Computed values

We ran ωB97M-V//ωB97X-D3(BJ) on the gas-phase dissociation AlHFCl⁻ → AlFCl + H⁻ (remark: not checked against measurements) and found that its dissociation energy at 0 K is 3.51 eV.
When the gas-phase fragmentation of the rearranged FeH₂(CO)₄⁺ cation to FeH(CO)₄⁺ and atomic hydrogen is calculated with ωB97M-V//ωB97X-D3(BJ) (remark: not checked against measurements; a ground state's spin is unsure), the dissociation energy at 0 K is 2.91 eV.
We ran ωB97M-V//ωB97X-D3(BJ) on the gas-phase dissociation CoH(CO)4⁺ → Co(CO)4⁺ + H (remark: not checked against measurements; far from the other functionals; the double hybrid and the other functionals disagree; a ground state's spin is unsure) and found that its dissociation energy at 0 K is 1.85 eV.
When the gas-phase dissociation MoCp(OMe)2⁻ → Mo(OMe)2 + Cp⁻ is calculated with ωB97M-V//ωB97X-D3(BJ) (remark: not checked against measurements; a ground state's spin is unsure), the dissociation energy at 0 K is 2.59 eV.
We ran ωB97M-V//ωB97X-D3(BJ) on the gas-phase dissociation SiCl(OEt)⁺ → SiCl + OEt⁺ (rearranged) (remark: not checked against measurements) and found that its dissociation energy at 0 K is 2.07 eV.
We ran ωB97M-V//ωB97X-D3(BJ) on the gas-phase dissociation CuCl(CNMe)⁺ → CuCl⁺ + CNMe (CNMe: methyl isocyanide) (remark: not checked against measurements; unsure, as CCSD(T) disagrees; the double hybrid and the other functionals disagree) and found that its dissociation energy at 0 K is 3.19 eV.
When the gas-phase dissociation SiF3(NEt2)⁻ → SiF3⁻ + NEt2 is calculated with ωB97M-V//ωB97X-D3(BJ) (remark: not checked against measurements; the ion is at best metastable; a dipole-bound anion wouldn't show in this basis), the dissociation energy at 0 K is 1.20 eV.
We ran ωB97M-V//ωB97X-D3(BJ) on the gas-phase dissociation Ta(NtBu)(OH)⁺ → Ta(OH)⁺ + NtBu (remark: not checked against measurements; a ground state's spin is unsure) and found that its dissociation energy at 0 K is 6.20 eV.